{"formula": "In₅Ga₂Sn₅", "sg": "C2/m, monoclinic", "xc": "r2SCAN", "plasma frequency ωp [eV]": 7.27, "rms Fermi velocity ⟨v_F²⟩^(1/2) [×10⁵ m/s]": 10.5, "electrical resistivity times electron MFP [×10⁻¹⁶ Ω m²]": 10.4, "smallest principal plasma frequency [eV]": 6.42, "largest principal value of ωp [eV]": 7.79, "resistivity scaling figure of merit ρλ for the best axis [×10⁻¹⁶ Ω m²]": 9.31}
{"formula": "Ni₂Pt", "sg": "C2/m, monoclinic", "xc": "r2SCAN", "plasma frequency ωp [eV]": 4.68, "rms Fermi velocity ⟨v_F²⟩^(1/2) [×10⁵ m/s]": 3.18, "electrical resistivity times electron MFP [×10⁻¹⁶ Ω m²]": 9.42, "smallest principal plasma frequency [eV]": 4.47, "largest principal value of ωp [eV]": 5.06, "resistivity scaling figure of merit ρλ for the best axis [×10⁻¹⁶ Ω m²]": 8.26}
{"formula": "LaPd₇Cu₅", "sg": "Imm2, orthorhombic", "xc": "r2SCAN", "plasma frequency ωp [eV]": 3.65, "rms Fermi velocity ⟨v_F²⟩^(1/2) [×10⁵ m/s]": 5.11, "electrical resistivity times electron MFP [×10⁻¹⁶ Ω m²]": 20.3, "smallest principal plasma frequency [eV]": 3.40, "largest principal value of ωp [eV]": 4.09, "resistivity scaling figure of merit ρλ for the best axis [×10⁻¹⁶ Ω m²]": 16.4}
{"formula": "Ce₅Mn₂B₆", "sg": "R3̄m, rhombohedral", "xc": "r2SCAN", "plasma frequency ωp [eV]": 1.07, "rms Fermi velocity ⟨v_F²⟩^(1/2) [×10⁵ m/s]": 0.89, "electrical resistivity times electron MFP [×10⁻¹⁶ Ω m²]": 50.1, "smallest principal plasma frequency [eV]": 0.95, "largest principal value of ωp [eV]": 1.29, "resistivity scaling figure of merit ρλ for the best axis [×10⁻¹⁶ Ω m²]": 47.7}
{"formula": "Ti8WBi2", "sg": "C2/m", "xc": "r2SCAN", "plasma frequency ωp [eV]": 1.21, "rms Fermi velocity ⟨v_F²⟩^(1/2) [×10⁵ m/s]": 1.55, "electrical resistivity times electron MFP [×10⁻¹⁶ Ω m²]": 58.4, "smallest principal plasma frequency [eV]": 0.97, "largest principal value of ωp [eV]": 1.45, "resistivity scaling figure of merit ρλ for the best axis [×10⁻¹⁶ Ω m²]": 46.9}
{"formula": "CrPdPt₃", "sg": "C2/m, monoclinic", "xc": "r2SCAN", "plasma frequency ωp [eV]": 2.94, "rms Fermi velocity ⟨v_F²⟩^(1/2) [×10⁵ m/s]": 2.33, "electrical resistivity times electron MFP [×10⁻¹⁶ Ω m²]": 15.3, "smallest principal plasma frequency [eV]": 2.53, "largest principal value of ωp [eV]": 3.27, "resistivity scaling figure of merit ρλ for the best axis [×10⁻¹⁶ Ω m²]": 12.7}
{"formula": "La3RuSn", "sg": "P-1", "xc": "r2SCAN", "plasma frequency ωp [eV]": 2.33, "rms Fermi velocity ⟨v_F²⟩^(1/2) [×10⁵ m/s]": 2.86, "electrical resistivity times electron MFP [×10⁻¹⁶ Ω m²]": 28.1, "smallest principal plasma frequency [eV]": 1.93, "largest principal value of ωp [eV]": 2.68, "resistivity scaling figure of merit ρλ for the best axis [×10⁻¹⁶ Ω m²]": 21.7}
{"formula": "Ba₂Pd₃Ge₅", "sg": "Ibam, orthorhombic", "xc": "r2SCAN", "plasma frequency ωp [eV]": 3.13, "rms Fermi velocity ⟨v_F²⟩^(1/2) [×10⁵ m/s]": 4.28, "electrical resistivity times electron MFP [×10⁻¹⁶ Ω m²]": 23.2, "smallest principal plasma frequency [eV]": 2.66, "largest principal value of ωp [eV]": 3.34, "resistivity scaling figure of merit ρλ for the best axis [×10⁻¹⁶ Ω m²]": 20.3}
{"formula": "CrNi3Rh12", "sg": "P4/mmm", "xc": "r2SCAN", "plasma frequency ωp [eV]": 6.18, "rms Fermi velocity ⟨v_F²⟩^(1/2) [×10⁵ m/s]": 4.57, "electrical resistivity times electron MFP [×10⁻¹⁶ Ω m²]": 6.31, "smallest principal plasma frequency [eV]": 5.68, "largest principal value of ωp [eV]": 6.41, "resistivity scaling figure of merit ρλ for the best axis [×10⁻¹⁶ Ω m²]": 5.87}
{"formula": "LaAg", "sg": "Pnma, orthorhombic", "xc": "r2SCAN", "plasma frequency ωp [eV]": 2.36, "rms Fermi velocity ⟨v_F²⟩^(1/2) [×10⁵ m/s]": 3.20, "electrical resistivity times electron MFP [×10⁻¹⁶ Ω m²]": 30.8, "smallest principal plasma frequency [eV]": 2.16, "largest principal value of ωp [eV]": 2.55, "resistivity scaling figure of merit ρλ for the best axis [×10⁻¹⁶ Ω m²]": 29.3}
{"formula": "RhIrPt₂", "sg": "P4/nmm, tetragonal", "xc": "r2SCAN", "plasma frequency ωp [eV]": 6.68, "rms Fermi velocity ⟨v_F²⟩^(1/2) [×10⁵ m/s]": 4.57, "electrical resistivity times electron MFP [×10⁻¹⁶ Ω m²]": 5.58, "smallest principal plasma frequency [eV]": 5.61, "largest principal value of ωp [eV]": 7.16, "resistivity scaling figure of merit ρλ for the best axis [×10⁻¹⁶ Ω m²]": 4.89}
{"formula": "AgAu12In6", "sg": "P-1", "xc": "r2SCAN", "plasma frequency ωp [eV]": 5.29, "rms Fermi velocity ⟨v_F²⟩^(1/2) [×10⁵ m/s]": 8.18, "electrical resistivity times electron MFP [×10⁻¹⁶ Ω m²]": 15.1, "smallest principal plasma frequency [eV]": 4.84, "largest principal value of ωp [eV]": 5.55, "resistivity scaling figure of merit ρλ for the best axis [×10⁻¹⁶ Ω m²]": 13.7}
{"formula": "ScZr₂Fe", "sg": "Imm2, orthorhombic", "xc": "r2SCAN", "plasma frequency ωp [eV]": 3.32, "rms Fermi velocity ⟨v_F²⟩^(1/2) [×10⁵ m/s]": 3.51, "electrical resistivity times electron MFP [×10⁻¹⁶ Ω m²]": 17.0, "smallest principal plasma frequency [eV]": 2.49, "largest principal value of ωp [eV]": 3.90, "resistivity scaling figure of merit ρλ for the best axis [×10⁻¹⁶ Ω m²]": 13.7}
{"formula": "Ba₂Sr₃Ag₄", "sg": "P2₁/c, monoclinic", "xc": "r2SCAN", "plasma frequency ωp [eV]": 2.09, "rms Fermi velocity ⟨v_F²⟩^(1/2) [×10⁵ m/s]": 3.07, "electrical resistivity times electron MFP [×10⁻¹⁶ Ω m²]": 36.6, "smallest principal plasma frequency [eV]": 1.86, "largest principal value of ωp [eV]": 2.22, "resistivity scaling figure of merit ρλ for the best axis [×10⁻¹⁶ Ω m²]": 33.0}
{"formula": "Ca2Ru2Si2C", "sg": "C2/m", "xc": "r2SCAN", "plasma frequency ωp [eV]": 3.57, "rms Fermi velocity ⟨v_F²⟩^(1/2) [×10⁵ m/s]": 4.79, "electrical resistivity times electron MFP [×10⁻¹⁶ Ω m²]": 20.2, "smallest principal plasma frequency [eV]": 2.02, "largest principal value of ωp [eV]": 4.30, "resistivity scaling figure of merit ρλ for the best axis [×10⁻¹⁶ Ω m²]": 13.9}
{"formula": "CaPt₄In₆", "sg": "I4̄2m, tetragonal", "xc": "r2SCAN", "plasma frequency ωp [eV]": 2.76, "rms Fermi velocity ⟨v_F²⟩^(1/2) [×10⁵ m/s]": 3.80, "electrical resistivity times electron MFP [×10⁻¹⁶ Ω m²]": 26.8, "smallest principal plasma frequency [eV]": 2.72, "largest principal value of ωp [eV]": 2.84, "resistivity scaling figure of merit ρλ for the best axis [×10⁻¹⁶ Ω m²]": 26.3}
{"formula": "BaPd₅P₂", "sg": "Immm, orthorhombic", "xc": "r2SCAN", "plasma frequency ωp [eV]": 3.49, "rms Fermi velocity ⟨v_F²⟩^(1/2) [×10⁵ m/s]": 3.52, "electrical resistivity times electron MFP [×10⁻¹⁶ Ω m²]": 16.4, "smallest principal plasma frequency [eV]": 2.27, "largest principal value of ωp [eV]": 4.52, "resistivity scaling figure of merit ρλ for the best axis [×10⁻¹⁶ Ω m²]": 10.8}
{"formula": "BaIn3Sn2", "sg": "C2/m", "xc": "r2SCAN", "plasma frequency ωp [eV]": 3.32, "rms Fermi velocity ⟨v_F²⟩^(1/2) [×10⁵ m/s]": 6.24, "electrical resistivity times electron MFP [×10⁻¹⁶ Ω m²]": 29.7, "smallest principal plasma frequency [eV]": 2.32, "largest principal value of ωp [eV]": 4.36, "resistivity scaling figure of merit ρλ for the best axis [×10⁻¹⁶ Ω m²]": 18.8}
{"formula": "CaAgGa2Al", "sg": "I-4m2", "xc": "r2SCAN", "plasma frequency ωp [eV]": 5.40, "rms Fermi velocity ⟨v_F²⟩^(1/2) [×10⁵ m/s]": 7.85, "electrical resistivity times electron MFP [×10⁻¹⁶ Ω m²]": 14.2, "smallest principal plasma frequency [eV]": 5.11, "largest principal value of ωp [eV]": 5.53, "resistivity scaling figure of merit ρλ for the best axis [×10⁻¹⁶ Ω m²]": 14.1}
{"formula": "La₄Sb₃As", "sg": "Cmmm, orthorhombic", "xc": "r2SCAN+rVV10", "plasma frequency ωp [eV]": 0.82, "rms Fermi velocity ⟨v_F²⟩^(1/2) [×10⁵ m/s]": 3.60, "electrical resistivity times electron MFP [×10⁻¹⁶ Ω m²]": 283, "smallest principal plasma frequency [eV]": 0.78, "largest principal value of ωp [eV]": 0.90, "resistivity scaling figure of merit ρλ for the best axis [×10⁻¹⁶ Ω m²]": 244}
{"formula": "Ba₂CaTaO₆", "sg": "C2/m, monoclinic", "xc": "r2SCAN", "plasma frequency ωp [eV]": 1.23, "rms Fermi velocity ⟨v_F²⟩^(1/2) [×10⁵ m/s]": 1.24, "electrical resistivity times electron MFP [×10⁻¹⁶ Ω m²]": 43.0, "smallest principal plasma frequency [eV]": 1.13, "largest principal value of ωp [eV]": 1.29, "resistivity scaling figure of merit ρλ for the best axis [×10⁻¹⁶ Ω m²]": 40.2}
{"formula": "SrMnAl11", "sg": "C2/m", "xc": "r2SCAN", "plasma frequency ωp [eV]": 4.39, "rms Fermi velocity ⟨v_F²⟩^(1/2) [×10⁵ m/s]": 5.89, "electrical resistivity times electron MFP [×10⁻¹⁶ Ω m²]": 16.3, "smallest principal plasma frequency [eV]": 2.74, "largest principal value of ωp [eV]": 5.06, "resistivity scaling figure of merit ρλ for the best axis [×10⁻¹⁶ Ω m²]": 12.6}
{"formula": "KBaAg₂Te₄", "sg": "I4mm, tetragonal", "xc": "r2SCAN+rVV10", "plasma frequency ωp [eV]": 4.48, "rms Fermi velocity ⟨v_F²⟩^(1/2) [×10⁵ m/s]": 9.93, "electrical resistivity times electron MFP [×10⁻¹⁶ Ω m²]": 32.7, "smallest principal plasma frequency [eV]": 0.14, "largest principal value of ωp [eV]": 5.48, "resistivity scaling figure of merit ρλ for the best axis [×10⁻¹⁶ Ω m²]": 21.8}
{"formula": "Ba₂Au₅Ga₅", "sg": "Amm2, orthorhombic", "xc": "r2SCAN", "plasma frequency ωp [eV]": 2.97, "rms Fermi velocity ⟨v_F²⟩^(1/2) [×10⁵ m/s]": 5.16, "electrical resistivity times electron MFP [×10⁻¹⁶ Ω m²]": 31.9, "smallest principal plasma frequency [eV]": 2.66, "largest principal value of ωp [eV]": 3.31, "resistivity scaling figure of merit ρλ for the best axis [×10⁻¹⁶ Ω m²]": 26.4}